At the r2SCAN+rVV10 level, a surface N atom (bonded to 2 H and 2 Si; donating 2 H bonds to O; 1.3 Å below the adsorbate-free surface's top heavy atom) beside intact adsorbed HfCl4 on β-Si3N4(0001) slab terminated by 6.0 OH and 6.0 NH per square nanometer of surface (coverage 0.67 per nm²) (remark: the surface is metastable, as it has a lower form; a bond of the surface opens) shows a bond length d(N-H) of 1.03 angstrom, a bond length d(N-Si) of 1.84 angstrom and a min. donated HB length (H···O) of 1.87 angstrom.